| compound | symmetry | system | functional | remark | result |
|---|---|---|---|---|---|
| Ba3Au | Cmcm | (110) surface, 8.4 Å film | r2SCAN meta-GGA | - | E_surf 0.45 J m⁻² |
| BCNa(11-20) slab | P6_3/mmc | slab thickness = 4.2 Å | HSE06 hybrid DFT | - | average distance from each atom to its closest neighbor 1.809 Å; film thickness (nucleus to nucleus) 4.175 Å; separation of the closest pair of atoms 1.411 Å |
| Al2ScTe4 | Imma | - | PET-MAD-S 1.6 (machine-learned potential) | - | heat of formation -0.78 eV per atom |
| RbGdO2 | R-3m | N substituting for O, 1 in 14 | HSE06 hybrid DFT | doubtful | computed largest gap near E_F 2.252 eV |